First-principles data

| Formula | Symmetry | Case | Functional | Antimony isomer shift referenced to InSb [mm/s] | Antimony nuclear quadrupole coupling e²Qq [mm/s] | V_zz at the Sb nucleus [×10²¹ V/m²] | Quadrupole asymmetry parameter for antimony |
|---|---|---|---|---|---|---|---|
| AgSbCl6 | P42/m | 121Sb Mössbauer spectrum | r²SCAN+rVV10 | 4.37 | 1.35 | -3.07 | 0.07 |